DFT results

orthorhombic Ag2CrO4, start: r²SCAN / G0W0 from r2SCAN / least direct gap by G0W0 from r2SCAN: 2.35 eV / excess of the least direct gap over the band gap by G0W0 from r2SCAN: 0.07 eV
wurtzite AlP [P6_3mc], start: r²SCAN / G0W0 from r2SCAN / least direct gap by G0W0 from r2SCAN: 3.60 eV / excess of the least direct gap over the band gap by G0W0 from r2SCAN: 0.56 eV; vs experimental value: AlP (phase not stated): smallest direct gap 3.62 eV (77 K)